Simulation summary

SevenNet-l3i5 (machine-learned potential) predicts that the (010) surface of HfPt3Pd4 (Immm) (6.0 Å film) has a specific surface energy of 1.6 J m⁻². r2SCAN meta-GGA predicts that a substitutional Cd impurity at the Zn site in intermetallic CaZn₂GaAl (I-4m2, No. 119) (1 in 10) has an a-axis length of 4.102 Å, a c lattice constant of 11.37 Å, an average of the 5 shortest interatomic distances from the doping site of 2.689 Å and a relative variation of the volume per atom of 1.901 %. DFT (PBEsol) gives a substitutional Ta impurity at the In site in zinc-blende indium monoantimonide (F-43m, No. 216) (1 in 16) (remark: doubtful: the moment doesn't fit the electron count, so bands are partly filled on this k-mesh) a theoretical energy separation between the highest filled and lowest empty states of 0.000 eV. HSE06 hybrid DFT predicts that a (010)-oriented surface of magnesium beryllium sulfide MgBe₂S₃ (Cc, No. 9) (16.4 Å film) has a theoretical minimum vertical band gap of 4.281 eV. r2SCAN meta-GGA gives a neutral Ag vacancy in MgAgCu2 (I-4m2) (32-atom cell) an average nearest-neighbor outward relaxation at the defect site of -0.054 Å and a largest displacement of a host atom of 0.246 Å. PBEsol+DMFT gives intermetallic Fe₇Ir (I4/mmm, No. 139) a largest lasting magnetic moment of any d shell in the paramagnetic regime of 2.026 Bohr magnetons and a largest instantaneous d-shell magnetic moment of 2.463 Bohr magnetons. HSE06 hybrid DFT gives In4AlN2As3 (R3m) a theoretical bandgap of 0.0 eV. DFT (PBEsol) predicts that a slab cut parallel to the (11-20) plane of cobalt platinum nickel silicide CoPt₂Ni₂Si₄ (about 8 Å thick, with Ru for the outermost Co) has a mean nearest-neighbor separation of 2.289 Å, a vertical height h between the lowest and highest atoms of 6.302 Å and a distance from a substituent to the closest unsubstituted atom of the slab of 2.309 Å. DFT (PBEsol) predicts that the (110) surface of CrAl (P4/nmm) (12.6 Å film) has a specific surface energy of 2.1 J m⁻². HSE06 hybrid DFT gives a (001)-oriented surface of intermetallic LaIrIn₂ (Cmcm, No. 63) (16.3 Å film) (remark: doubtful: it includes the strain energy of another functional's geometry) a specific surface energy of 1.2 J m⁻². HSE06 hybrid DFT predicts that a neutral vacancy on the Y sublattice in Na1 P2 S6 Y1 (P-1, No. 2) (40-atom cell, from the pure elements) (remark: doubtful: it includes the strain energy of another functional's geometry) has a defect formation energy of 9.5 eV. DD-PBE0 predicts that Lu substituting for Ta in wolframite InTaO4 (P2/c) (1 in 4) has a theoretical max. energy gap near EF of 3.353 eV, a theoretical energy separation between the highest filled and lowest empty states of 2.012 eV, a net magnetic moment of the simulation cell (spin only) of 2 Bohr magnetons and a largest single-site spin moment (m_max) of 0.760 Bohr magnetons.